Calculated properties

PET-OMat-S (machine-learned potential) predicts that Ta₂ZrN₃ (tantalum zirconium nitride) (Ima2) has a Hill-averaged shear modulus G_H of 161.8 GPa, an isotropic Young's modulus in the Voigt–Reuss–Hill (VRH) scheme of 403.7 GPa, a Poisson's ratio (Voigt–Reuss–Hill average) of 0.248, an aggregate compressional wave velocity V_P of 6.520 km s⁻¹, a polycrystalline transverse sound velocity of 3.775 km s⁻¹ and a Debye temperature derived from elastic moduli of 543.8 K.
MACE-MPA-0+D3(BJ) (machine-learned potential) predicts that Ba₃HfZrSnO₉ (P3m1) has a Hill-averaged shear modulus G_H of 91.01 GPa, an isotropic Young's modulus in the Voigt–Reuss–Hill (VRH) scheme of 227.5 GPa, an elastic stiffness constant C11 of 271.2 GPa, an elastic stiffness constant C12 of 90.06 GPa, an elastic stiffness constant C13 of 94.35 GPa and an elastic stiffness constant C33 of 264.9 GPa.
SevenNet-0 (machine-learned potential) predicts that the Lu-Zr-Ag compound Lu₂Zr₂Ag (I4/mmm) (remark: doubtful: it relaxed to a cell whose proportions differ from the given one's by over 8%) has a Hill-averaged shear modulus G_H of 9.73 GPa, an isotropic Young's modulus in the Voigt–Reuss–Hill (VRH) scheme of 27.67 GPa, an elastic stiffness constant C11 of 90.78 GPa, an elastic stiffness constant C12 of 57.53 GPa, an elastic stiffness constant C13 of 60.46 GPa and an elastic stiffness constant C33 of 55.22 GPa.
GGA-PBEsol gives ordered Si₀.₂₅Sn₀.₇₅O₂ (C2/m) a Hill-averaged shear modulus G_H of 105.3 GPa, an isotropic Young's modulus in the Voigt–Reuss–Hill (VRH) scheme of 269.9 GPa, a Poisson's ratio (Voigt–Reuss–Hill average) of 0.282, an aggregate compressional wave velocity V_P of 7.332 km s⁻¹ and a polycrystalline transverse sound velocity of 4.043 km s⁻¹.
GGA-PBEsol predicts that Na₂Mg₂SbAs (P4/nmm) (periodic 2/2 multilayer) has a Hill-averaged shear modulus G_H of 18.10 GPa, an isotropic Young's modulus in the Voigt–Reuss–Hill (VRH) scheme of 45.62 GPa, an elastic stiffness constant C11 of 70.16 GPa, an elastic stiffness constant C12 of 6.35 GPa, an elastic stiffness constant C13 of 18.43 GPa and an elastic stiffness constant C33 of 58.54 GPa.
GGA-PBEsol gives NaSrSb (sodium strontium antimonide) (F4̄3m) a Hill-averaged shear modulus G_H of 13.82 GPa, an isotropic Young's modulus in the Voigt–Reuss–Hill (VRH) scheme of 35.23 GPa, an elastic stiffness constant C11 of 46.92 GPa, an elastic stiffness constant C12 of 15.71 GPa and an elastic stiffness constant C44 of 12.74 GPa.
r²SCAN predicts that GaN (gallium nitride) (P4₂/mnm) has a Hill-averaged shear modulus G_H of 88.98 GPa, an isotropic Young's modulus in the Voigt–Reuss–Hill (VRH) scheme of 230.0 GPa, an elastic stiffness constant C11 of 258.3 GPa, an elastic stiffness constant C12 of 142.8 GPa and an elastic stiffness constant C13 of 121.6 GPa. Experimentally, GaN (P63mc) has a shear modulus of 118 GPa. Experimentally, GaN (wurtzite, P63mc) has a Young's modulus of 287 GPa.
SevenNet-l3i5+D3(BJ) (machine-learned potential) gives Al₇P₅As₂ (R3m) a Hill-averaged shear modulus G_H of 38.24 GPa, an isotropic Young's modulus in the Voigt–Reuss–Hill (VRH) scheme of 100.5 GPa, an elastic stiffness constant C11 of 151.7 GPa, an elastic stiffness constant C12 of 65.01 GPa, an elastic stiffness constant C13 of 52.85 GPa and an elastic stiffness constant C33 of 162.8 GPa.
PET-MAD-S 1.6 (machine-learned potential) gives the Zr-Ir-Ag-Al compound Zr₃Ir₂AgAl₃ (P6̄2m) a Hill-averaged shear modulus G_H of 56.14 GPa, an isotropic Young's modulus in the Voigt–Reuss–Hill (VRH) scheme of 148.7 GPa, an elastic stiffness constant C11 of 251.7 GPa, an elastic stiffness constant C12 of 92.29 GPa, an elastic stiffness constant C13 of 132.7 GPa and an elastic stiffness constant C33 of 132.0 GPa.
MACE-MPA-0 (machine-learned potential) gives the Ag-Au-Zn compound Ag₂AuZn₃ (R3̄m) a Hill-averaged shear modulus G_H of 31.15 GPa, an isotropic Young's modulus in the Voigt–Reuss–Hill (VRH) scheme of 83.56 GPa, an elastic stiffness constant C11 of 121.2 GPa, an elastic stiffness constant C12 of 62.73 GPa, an elastic stiffness constant C13 of 68.28 GPa and an elastic stiffness constant C33 of 156.4 GPa.
GGA-PBEsol gives the Ti-W-Au compound Ti₂WAu (Ama2) a Hill-averaged shear modulus G_H of 86.19 GPa, an isotropic Young's modulus in the Voigt–Reuss–Hill (VRH) scheme of 225.4 GPa, a Poisson's ratio (Voigt–Reuss–Hill average) of 0.308, an aggregate compressional wave velocity V_P of 4.984 km s⁻¹, a polycrystalline transverse sound velocity of 2.627 km s⁻¹ and a Debye temperature derived from elastic moduli of 348.2 K.
PET-MAD-S 1.6 (machine-learned potential) gives SrPdTe (strontium palladium telluride) (P6̄m2) a Hill-averaged shear modulus G_H of 30.26 GPa, an isotropic Young's modulus in the Voigt–Reuss–Hill (VRH) scheme of 77.96 GPa, an elastic stiffness constant C11 of 131.4 GPa, an elastic stiffness constant C12 of 69.01 GPa, an elastic stiffness constant C13 of 24.15 GPa and an elastic stiffness constant C33 of 84.77 GPa.
GGA-PBEsol gives Na₆OTe₂ (Fm3̄m) a Hill-averaged shear modulus G_H of 11.37 GPa, an isotropic Young's modulus in the Voigt–Reuss–Hill (VRH) scheme of 28.70 GPa, an elastic stiffness constant C11 of 40.12 GPa, an elastic stiffness constant C12 of 10.13 GPa and an elastic stiffness constant C44 of 9.43 GPa.
SevenNet-l3i5 (machine-learned potential) gives the Hf-Rh-Pt-Pd compound HfRhPtPd (Pmmm) a Hill-averaged shear modulus G_H of 66.28 GPa, an isotropic Young's modulus in the Voigt–Reuss–Hill (VRH) scheme of 179.7 GPa, a Poisson's ratio (Voigt–Reuss–Hill average) of 0.356, an aggregate compressional wave velocity V_P of 4.434 km s⁻¹, a polycrystalline transverse sound velocity of 2.099 km s⁻¹ and a Debye temperature derived from elastic moduli of 278.5 K.
LDA predicts that Sr₂WO₅ (strontium tungsten oxide) (C2/c) has a Hill-averaged shear modulus G_H of 59.94 GPa, an isotropic Young's modulus in the Voigt–Reuss–Hill (VRH) scheme of 152.9 GPa, a Poisson's ratio (Voigt–Reuss–Hill average) of 0.275, an aggregate compressional wave velocity V_P of 5.457 km s⁻¹, a polycrystalline transverse sound velocity of 3.039 km s⁻¹ and a Debye temperature derived from elastic moduli of 417.6 K.
PET-OMAD-S (machine-learned potential) gives Cd4SnSiO8 (F-43m) a Hill-averaged shear modulus G_H of 37.60 GPa, an isotropic Young's modulus in the Voigt–Reuss–Hill (VRH) scheme of 103.9 GPa, an elastic stiffness constant C11 of 202.6 GPa, an elastic stiffness constant C12 of 119.0 GPa, an elastic stiffness constant C44 of 35.04 GPa and a Poisson's ratio (Voigt–Reuss–Hill average) of 0.382.
MACE-MPA-0+D3(BJ) (machine-learned potential) gives Zn₂OS (I4̄2d) a Hill-averaged shear modulus G_H of 32.32 GPa, an isotropic Young's modulus in the Voigt–Reuss–Hill (VRH) scheme of 86.98 GPa, an elastic stiffness constant C11 of 117.0 GPa, an elastic stiffness constant C12 of 80.09 GPa, an elastic stiffness constant C13 of 83.40 GPa and an elastic stiffness constant C33 of 117.2 GPa.
PET-OMAD-S+D3(BJ) (machine-learned potential) predicts that CsRbS2 (Pmc21) has a Hill-averaged shear modulus G_H of 11.99 GPa, an isotropic Young's modulus in the Voigt–Reuss–Hill (VRH) scheme of 30.36 GPa, a Poisson's ratio (Voigt–Reuss–Hill average) of 0.266, an aggregate compressional wave velocity V_P of 3.034 km s⁻¹, a polycrystalline transverse sound velocity of 1.714 km s⁻¹ and a Debye temperature derived from elastic moduli of 185.3 K.
EAM (force field) predicts that MgPtCu4 (F-43m) has a Hill-averaged shear modulus G_H of 45.97 GPa, an isotropic Young's modulus in the Voigt–Reuss–Hill (VRH) scheme of 122.2 GPa, an elastic stiffness constant C11 of 164.8 GPa, an elastic stiffness constant C12 of 96.16 GPa, an elastic stiffness constant C44 of 55.91 GPa and a Poisson's ratio (Voigt–Reuss–Hill average) of 0.329.
PET-OMat-S (machine-learned potential) gives CaCu₂GaSi (calcium copper gallium silicide) (I4mm) a Hill-averaged shear modulus G_H of 32.79 GPa, an isotropic Young's modulus in the Voigt–Reuss–Hill (VRH) scheme of 86.21 GPa, an elastic stiffness constant C11 of 139.0 GPa, an elastic stiffness constant C12 of 24.43 GPa, an elastic stiffness constant C13 of 63.79 GPa and an elastic stiffness constant C33 of 117.0 GPa.
SevenNet-0 (machine-learned potential) predicts that ordered Ba₀.₅Sr₁.₅Zn (P4mm) has a Hill-averaged shear modulus G_H of 7.64 GPa, an isotropic Young's modulus in the Voigt–Reuss–Hill (VRH) scheme of 19.78 GPa, an elastic stiffness constant C11 of 31.23 GPa, an elastic stiffness constant C12 of 6.98 GPa, an elastic stiffness constant C13 of 9.40 GPa and an elastic stiffness constant C33 of 29.68 GPa.
GGA-PBEsol gives Cs₂KMoBrF₅ (I4mm) a Hill-averaged shear modulus G_H of 8.25 GPa, an isotropic Young's modulus in the Voigt–Reuss–Hill (VRH) scheme of 21.79 GPa, an ω_max(Γ) of the simulation cell of 476.5 cm-1, a Poisson's ratio (Voigt–Reuss–Hill average) of 0.320, an aggregate compressional wave velocity V_P of 2.758 km s⁻¹ and a polycrystalline transverse sound velocity of 1.419 km s⁻¹.
SevenNet-0 (machine-learned potential) gives BaBS₃ (P1) a Hill-averaged shear modulus G_H of 7.61 GPa, an isotropic Young's modulus in the Voigt–Reuss–Hill (VRH) scheme of 20.28 GPa, a Poisson's ratio (Voigt–Reuss–Hill average) of 0.333, an aggregate compressional wave velocity V_P of 3.142 km s⁻¹, a polycrystalline transverse sound velocity of 1.574 km s⁻¹ and a Debye temperature derived from elastic moduli of 176.5 K.
GGA-PBEsol predicts that Ag₂CdGeSe₂Te₂ (Fmm2) has a Hill-averaged shear modulus G_H of 14.16 GPa, an isotropic Young's modulus in the Voigt–Reuss–Hill (VRH) scheme of 38.86 GPa, a Poisson's ratio (Voigt–Reuss–Hill average) of 0.372, an aggregate compressional wave velocity V_P of 3.416 km s⁻¹, a polycrystalline transverse sound velocity of 1.542 km s⁻¹ and a Debye temperature derived from elastic moduli of 169.8 K.
GGA-PBEsol predicts that RbInBr₆ (rubidium indium bromide) (P1) has a Hill-averaged shear modulus G_H of 2.61 GPa, an isotropic Young's modulus in the Voigt–Reuss–Hill (VRH) scheme of 6.77 GPa, a Poisson's ratio (Voigt–Reuss–Hill average) of 0.296, an aggregate compressional wave velocity V_P of 1.579 km s⁻¹ and a polycrystalline transverse sound velocity of 0.850 km s⁻¹.
MACE-MPA-0 (machine-learned potential) gives VMn2 (I4/mmm) a Hill-averaged shear modulus G_H of 88.45 GPa, an isotropic Young's modulus in the Voigt–Reuss–Hill (VRH) scheme of 229.0 GPa, an elastic stiffness constant C11 of 309.7 GPa, an elastic stiffness constant C12 of 121.9 GPa, an elastic stiffness constant C13 of 120.5 GPa and an elastic stiffness constant C33 of 326.6 GPa.
PET-MAD-S 1.6 (machine-learned potential) gives Mg₃ZnSi₄As₈ (P1) a Hill-averaged shear modulus G_H of 33.52 GPa, an isotropic Young's modulus in the Voigt–Reuss–Hill (VRH) scheme of 85.28 GPa, an ω_max(Γ) of the simulation cell of 402.7 cm-1, an E_mix (ref. MgSiAs₂ and ZnSiAs₂, both Pna21) of 8.375 meV atom⁻¹, a Poisson's ratio (Voigt–Reuss–Hill average) of 0.272 and an aggregate compressional wave velocity V_P of 5.290 km s⁻¹.
PET-OMAD-S (machine-learned potential) predicts that ordered In₂S₂.₅Te₀.₅ (C2/m) has a Hill-averaged shear modulus G_H of 21.27 GPa, an isotropic Young's modulus in the Voigt–Reuss–Hill (VRH) scheme of 55.08 GPa, a Poisson's ratio (Voigt–Reuss–Hill average) of 0.295, an aggregate compressional wave velocity V_P of 3.769 km s⁻¹, a polycrystalline transverse sound velocity of 2.034 km s⁻¹ and a Debye temperature derived from elastic moduli of 233.9 K.
MACE-MPA-0 (machine-learned potential) gives ZrWMoN₂ (zirconium tungsten molybdenum nitride) (Cc) a Hill-averaged shear modulus G_H of 79.57 GPa, an isotropic Young's modulus in the Voigt–Reuss–Hill (VRH) scheme of 214.5 GPa, a Poisson's ratio (Voigt–Reuss–Hill average) of 0.348, an aggregate compressional wave velocity V_P of 5.616 km s⁻¹, a polycrystalline transverse sound velocity of 2.714 km s⁻¹ and a Debye temperature derived from elastic moduli of 393.8 K.
SevenNet-0 (machine-learned potential) predicts that InAsO₄ (I4̄) has a Hill-averaged shear modulus G_H of 7.14 GPa, an isotropic Young's modulus in the Voigt–Reuss–Hill (VRH) scheme of 17.58 GPa, an elastic stiffness constant C11 of 25.09 GPa, an elastic stiffness constant C12 of -4.82 GPa, an elastic stiffness constant C13 of 11.34 GPa and an elastic stiffness constant C33 of 20.88 GPa.
MACE-MPA-0 (machine-learned potential) gives InRh2Si (P4/mmm) a Hill-averaged shear modulus G_H of 62.88 GPa, an isotropic Young's modulus in the Voigt–Reuss–Hill (VRH) scheme of 167.4 GPa, an elastic stiffness constant C11 of 330.9 GPa, an elastic stiffness constant C12 of 112.7 GPa, an elastic stiffness constant C13 of 102.0 GPa and an elastic stiffness constant C33 of 220.5 GPa.
MACE-MPA-0 (machine-learned potential) gives Ba₄Hf₃PbO₁₂ (barium hafnium lead oxide) (P4/mmm) a Hill-averaged shear modulus G_H of 82.70 GPa, an isotropic Young's modulus in the Voigt–Reuss–Hill (VRH) scheme of 206.9 GPa, a Poisson's ratio (Voigt–Reuss–Hill average) of 0.251, an aggregate compressional wave velocity V_P of 5.550 km s⁻¹, a polycrystalline transverse sound velocity of 3.201 km s⁻¹ and a Debye temperature derived from elastic moduli of 426.6 K.